* chlorinated rutile TiO2(110), with 2.6 terminal Cl and 2.6 bridging Cl per nm², surface Ti atom (bonded to 5 O, and to F of the adsorbate; 2.2 Å below the adsorbate-free surface's top heavy atom) beside reacted F2 (split into 2 × F (on Ti)), coverage 0.87 per nm²: r2SCAN+rVV10 (remark: other products may be lower) Ti-O bond length (min) 1.96 Å, longest Ti–O bond 2.22 Å, bond length between surface Ti and adsorbate F 1.76 Å